Calculated properties

hexagonal TiBiS2 (titanium bismuth sulfide) [P-6m2], sheared by +1.8% between the [11-20] and [0001] axes / PBEsol / net magnetization: 0.09 μ_B/atom
tetragonal La4Ti2MgZnN2 [I4/mmm] / HISS / net magnetization: 0.30 μ_B/atom
Sr2Fe2OS2Cl2 [I4/mmm] / PBEsol+SOC / net magnetization: 0.89 μ_B/atom
cubic ScCo4Zn intermetallic [F-43m], uniaxial strain ε = +4.5% along [111] / PBEsol / net magnetization: 0.75 μ_B/atom
tetragonal MnGaAl intermetallic [P42/mmc] / r²SCAN / net magnetization: 0.66 μ_B/atom
tetragonal CrMoPt8 intermetallic [P4/m] / PBEsol / net magnetization: 0.14 μ_B/atom
elpasolite Cs2KCuF6, biaxial ε∥ = -2.4%, (111) plane / r2SCAN+rVV10 / net magnetization: 0.20 μ_B/atom
tetragonal TiRhNi2 intermetallic [I4/mmm], at p = 4.5 GPa / r²SCAN / net magnetization: 0.27 μ_B/atom
Cd2MnI2Cl4 [C2/m] / r2SCAN+SOC / net magnetization: 0.56 μ_B/atom
orthorhombic CaZnVO4 (calcium zinc vanadium oxide) [Imma] / LDA / net magnetization: 0.14 μ_B/atom
tetragonal Sc2MnAgC (scandium manganese silver carbide) [P4/mmm], uniaxial strain ε = +1.5% along [001] / WC / net magnetization: 0.00 μ_B/atom
Fe9Zn2Cd [Cmmm] / rev-vdW-DF2 (remark: doubtful) / net magnetization: 0.77 μ_B/atom